DFT results

When layered hexagonal GaN co-doped with 16.7 cat% Ca and 16.7 cat% Si, held flat (epitaxial constraint: wurtzite-phase (0001), biaxial strain -2%, single quasirandom configuration, Ga₃₂Ca₈Si₈N₄₈) is calculated with r2SCAN+rVV10, the volume per cation site is 25.08 Å^3, the c/a axial ratio is 1.821 and the (σxx + σyy)/2 with z along the plane normal, tensile positive is -5.0 GPa.
When Al,Nb-codoped polar orthorhombic HfO₂ (Pca2₁) with 6.25% Al and 6.25% Nb on the cation sites (0% biaxially strained (001) film, disorder represented by a single Hf₂₈Al₂Nb₂O₆₄ SQS, concerted polarization flip via Pbcm as the oxygens pass between cations from one side of their plane to the other) is calculated with r2SCAN+rVV10, the volume per cation site at the transition state is 32.01 Å^3 and the calculated bandgap energy (at the transition state) is 3.6 eV.
We ran r2SCAN+rVV10 on non-centrosymmetric orthorhombic Pca21 ZrO₂ co-substituted with N on 3.12% of the anion positions and F on 3.12% of the anion positions (stress-free conditions, Zr₃₂O₆₀N₂F₂ computational cell, concerted polarization reversal of the whole cell via the tetragonal state) and found that its volume per cation site at the transition state is 34.06 Å^3 and its calculated bandgap energy (at the transition state) is 4.2 eV.
We ran r2SCAN+rVV10 on the tetragonal polymorph of ZrO₂ (P42/nmc) with 3.12% of its cation sites taken by La and 3.12% by V (fully relaxed, single Zr₃₀LaVO₆₄ SQS) and found that its volume per cation site is 33.94 Å^3.
We ran r2SCAN+rVV10 on holmium-doped HfO₂ in the polar Pca2_1 phase, Ho on 12.5% of cation sites with compensating V_O on 3.12% of O sites (0 GPa, one Hf₂₈Ho₄O₆₂ quasirandom supercell, spatially uniform +P to −P switching, tetragonal pathway) (remark: 4f levels left out) and found that its volume per cation site at the transition state is 33.71 Å^3 and its calculated bandgap energy (at the transition state) is 4.5 eV.
When wurtzite GaN with As on 2.08% of the anion sites (stress-free, Ga48N47As cell, uniform polarization reversal through the layered hexagonal structure) is calculated with r2SCAN+rVV10, the volume per cation site at the transition state is 22.75 Å^3, the ratio of lattice constants c/a at the transition state is 1.445 and the calculated bandgap energy (at the transition state) is 1.6 eV.
We ran r2SCAN+rVV10 on wurtzite AlN with Be on 12.5% of the cation sites and Ge on 12.5% of the cation sites (stress-free, one quasi-random Al36Be6Ge6N48 cell, uniform polarization reversal through the layered hexagonal structure) and found that its volume per cation site at the transition state is 19.23 Å^3, its ratio of lattice constants c/a at the transition state is 1.312 and its calculated bandgap energy (at the transition state) is 2.4 eV.
When wurtzite Al₀.₇₅Sc₀.₂₅N with silicon substituted on 6.25% of cation sites and a compensating cation-vacancy concentration of 2.08% of cation sites (uniform switching path through layered-hexagonal, (0001) film, ε_biax = +2%, one quasirandom Al₃₂Sc₁₂Si₃N₄₈ cell) is calculated with r2SCAN+rVV10, the volume per cation site at the transition state is 20.41 Å^3, the ratio of lattice constants c/a at the transition state is 1.340 and the calculated bandgap energy (at the transition state) is 2.2 eV.
When polar orthorhombic (Pca21) HfO2 with La on 6.25% of the cation sites and compensating vacancies on 1.56% of the O sites ((001) film at +3% biaxial strain, one quasi-random Hf30La2O63 cell, uniform polarization reversal with oxygen crossing the cation planes, through Pbcm) is calculated with r2SCAN+rVV10, the volume per cation site at the transition state is 34.10 Å^3 and the calculated bandgap energy (at the transition state) is 3.5 eV.
When polar o-phase ZrO₂ (Pca2_1) doped with Mg on 3.12% of cation sites, with 1.56% of the O sites vacant for charge compensation and a further 1.56% vacant uncompensated (fully relaxed, single Zr₃₁MgO₆₂ SQS) is calculated with r2SCAN+rVV10, the volume per cation site is 33.80 Å^3 and the mean polar off-site displacement of the anion sublattice from fluorite is 0.275 Å.
When wurtzite Zn₀.₆₇Mg₀.₃₃O with lanthanum substituted on 8.33% of cation sites and a compensating cation-vacancy concentration of 4.17% of cation sites (zero stress, one Zn₂₆Mg₁₆La₄O₄₈ SQS supercell, best unconstrained minimum-energy path found for switching 48 f.u.) is calculated with r2SCAN+rVV10, the volume per cation site at the transition state is 24.59 Å^3, the ratio of lattice constants c/a at the transition state is 1.552 and the calculated bandgap energy (at the transition state) is 2.2 eV.
We ran r2SCAN+rVV10 on barium-doped Hf₀.₅Zr₀.₅O₂ in the polar Pca2_1 phase, Ba on 6.25% of cation sites with compensating V_O on 3.12% of O sites (-2% biaxial strain relative to the polar phase's (001) plane, lowest-energy orientation for this phase, one Hf₁₅Zr₁₅Ba₂O₆₂ SQS cell) and found that its volume per cation site is 34.04 Å^3 and its (σxx + σyy)/2 with z along the plane normal, tensile positive is -0.8 GPa.